Simulation summary

H2PO4⁻-mediated Ta–O bond scission in the Ta2O5 model cluster TaO(OH)2-OTaO(OH)2 in water, microsolvated by 3 extra waters, 1 mol/L etchant, metal binds the entering ligand first
functional: ωB97M-V/SMD//B3LYP-D4
remark: this method missed its lab check; the change with temperature is unreliable; rough, as its top isn't a saddle; the metal has fewer neighbors than in many solids, so may react far more easily than its film; the metal may hold too few waters; ωB97M-V's barriers on metals are below measured ones; forms with a further bridge, which can be much lower, were left out
Gibbs free energy of activation ΔG‡ at 80 °C for the greatest climb from the reactants or any previously reached minimum: 57.8 kJ mol⁻¹
base-10 logarithm of the per-bond Eyring rate in s⁻¹ at 80 °C and an etchant concentration of 1 mol L⁻¹: 4.3
Gibbs free energy of activation ΔG‡ at 160 °C for the greatest climb from the reactants or any previously reached minimum: 59.8 kJ mol⁻¹
base-10 logarithm of the per-bond Eyring rate in s⁻¹ at 160 °C and an etchant concentration of 1 mol L⁻¹: 5.7

wet-etch step in which HF and H3O⁺ in water jointly break the Ga-N bond of the GaN cluster model Ga(OH)2(H2O)-NHGa(OH)2(H2O), 3 more waters included explicitly, 1 mol dm⁻³ etchant with its components already associated, metal first takes up the new ligand
functional: ωB97M-V/SMD//B3LYP-D4
remark: this method missed its lab check; the change with temperature is unreliable; the metal has fewer neighbors than in many solids, so may react far more easily than its film; the metal may hold too few waters; ωB97M-V's barriers on metals are below measured ones; forms with a further bridge, which can be much lower, were left out
Gibbs free energy of activation ΔG‡ at 80 °C for the greatest climb from the reactants or any previously reached minimum: 77.3 kJ mol⁻¹
log10 of the pseudo-first-order Eyring rate constant per bond in s⁻¹ at 80 °C and 1 mol/L preassociated etchant: 1.4